Simulation summary

Task: estimate the RPBE//rev-vdW-DF2 result for the reaction CH3CH2I* → CH2CH2I* + H* on Rh(111) precovered with 3.0 CH2CHCH2 per nm² (1.01 nm² cell) (remark: the layer rearranges into a higher form than its reference, and a lower one may exist; an adsorbed state may be short-lived).
Answer: reverse activation energy relative to the separately adsorbed products 0.57 eV

Task: estimate the r2SCAN with half a core hole result for an O atom (neighbours Zn at 1.95 Å (which has 4 O), Ga at 1.97 Å (4 O), Zn at 2.00 Å (4 O), Ga at 2.01 Å (4 O); 2.06 Å from the defect) at an O vacancy (charge +2; the missing O was bonded to 1 Ga and 2 Zn; nearest metals Ga at 1.8 Å, Zn at 2.1 Å, Zn at 2.2 Å, Ga at 3.2 Å and Zn at 3.5 Å) in amorphous Ga-Zn-O with Ga:Zn = 1:1 (broadened by 1 eV, energy scale aligned to the experimental peak of ZnO) (remark: not checked against measurements; a learned potential made the glass).
Answer: O K-edge σ_abs at peak 1 of 2 1.33 Mb and O K-edge absorption cross section at the 2nd of 2 peaks 1.58 Mb